We ran r2SCAN+SOC on a Cl-for-S substitution (site 1 of 3) in a sheet of TaWS3Se (1 in 18) and found that its density of states N(E) averaged over approximately EF ± 0.4 eV is 0.310 states/eV per atom. When CaRh2GaGe (I4mm, tetragonal) is calculated with N12, the density of states N(E) averaged over approximately EF ± 0.4 eV is 0.415 states/eV per atom. We ran rVV10 on neutral Te on the Ti site (9-fold site) in Ti3Te2 (I4/mmm, tetragonal) (45-atom cell) and found that its density of states N(E) averaged over approximately EF ± 0.4 eV is 0.842 states/eV per atom. When Be2Hf (P6/mmm, hexagonal) is calculated with MS-PBEl, the density of states N(E) averaged over approximately EF ± 0.4 eV is 0.548 states/eV per atom.